First-principles data

## rhombohedral TiSi$_{3}$C$_{4}$ [R3m, No. 160]
GFN1-xTB (tight binding) results
remark: without LO-TO splitting
highest-frequency Γ mode without LO–TO splitting: 791 cm⁻¹